Q: What does r²SCAN on r²SCAN+rVV10 geometries give for a surface Cu atom (bonded to 9 Cu, and to O of the adsorbate; 0.1 Å above the adsorbate-free surface's top heavy atom; one of 2 alike) beside intact adsorbed SiMe(OMe)3 on bare Cu(111) (coverage 1.14 per nm²)?
A: The Cu Bader charge (ground state) is 0.13 e and the final-state Bader charge of Cu, including the core-hole charge is 0.62 e.

Q: What does r²SCAN on r²SCAN+rVV10 geometries give for a surface Cu atom (bonded to 2 H and O, and to B of the adsorbate; 0.5 Å below the adsorbate-free surface's top heavy atom) beside reacted B2H6 (rearranged) on clean Cu2O(111) (adsorption density 0.81 nm⁻²) (remark: another termination may be more stable; the surface is metastable, as it has a lower form; includes a rearrangement of the slab; other products may be lower)?
A: The Cu Bader charge (ground state) is 0.50 e and the final-state Bader charge of Cu, including the core-hole charge is 1.08 e.